{"compound": "CdZn2Se3", "space_group": "Cmc2_1", "method": "r²SCAN+D4", "calculated bandgap energy [eV]": 1.6}
{"compound": "Ni3PtSr2", "space_group": "R-3m", "system": "on the lattice of Sr2PtPd3", "method": "hybrid DFT (HSE06)", "calculated bandgap energy [eV]": 0.0}
{"compound": "PtSrSeO6", "space_group": "P312", "system": "on the lattice of SrPtWO6", "method": "DFT (r2SCAN)", "min. optical phonon freq. at Γ (imag. as negative) [cm-1]": 114.2, "one-third of the trace of the high-frequency dielectric tensor": 4.556, "n_∞ (orientational average)": 2.135, "refractive index difference n_e − n_o": -0.556}
{"compound": "Al2CoSi", "space_group": "P6_3/mmc", "method": "WC", "V/N [Å^3/atom]": 13}